crystal	symmetry	system	theory	remark	result
Fe5NiSi2	P-4m2, No. 115	-	SevenNet-l3i5 (machine-learned potential)	-	Voigt–Reuss–Hill shear modulus 42.58 GPa; polycrystalline Young's modulus (Hill) 119.8 GPa; single-crystal elastic constant C11 350.5 GPa; single-crystal elastic constant C12 86.68 GPa; single-crystal elastic constant C13 203.2 GPa; single-crystal elastic constant C33 239.0 GPa
Co6MgTa	P4/mmm, No. 123	-	EAM (force field)	-	Voigt–Reuss–Hill shear modulus 60.63 GPa; polycrystalline Young's modulus (Hill) 162.9 GPa; single-crystal elastic constant C11 219.0 GPa; single-crystal elastic constant C12 159.2 GPa; single-crystal elastic constant C13 147.9 GPa; single-crystal elastic constant C33 212.3 GPa
Mg5O6Ta	C2/m, No. 12	-	rVV10+U+SOC	doubtful: a missing or small moment may come from starting with too little spin, or none	calculated band-gap energy 0.00 eV
Ta3Zr2Fe2	C2/m	+2.4% biaxial strain in the (001) plane	PBEsol	-	average volume per atom 17.2 Å3/atom
BiIn2IrO8	Cmmm, No. 65	ε_biax = -1.6% in the (001) plane	PBEsol	-	near-Fermi-level density of states (DOS, window half-width ≈ 0.4 eV) 0.284 states/eV per atom; DOS spin polarization near EF 12.71 %; largest on-site spin moment 0.777 Bohr magnetons; strain-induced change in total energy 5.821 meV atom⁻¹; ⟨σ∥⟩ (tension positive) -4.292 GPa
CrHgO2	R-3m	spins 90° spiral	LDA	-	net magnetic moment μ 0.00 μB/atom
B4As3P	P-43m	-	HSE06	-	calculated band-gap energy 1.94 eV
Cd5MgTe7Zn	R3m, No. 160	-	r2SCAN	-	calculated band-gap energy 1.26 eV
Al3AuZr2	R-3m, No. 166	-	PBEsol	-	reflectance R at λ = 589 nm 52.92 %; n at 589 nm 3.344; k at 589 nm 3.089; n at 193 nm 1.182; k at 193 nm 2.533
BiPTi2	P63/mmc, No. 194	-	PBEsol	without LO-TO splitting	top zone-centre optical mode 422 cm⁻¹
AlNaSe4Si	I-4, No. 82	-	SCAN	-	average electron effective mass 0.73 m0
BaLaFeSbO6	Cm	-	PBEsol	-	formation energy from the elements -2.28 eV atom⁻¹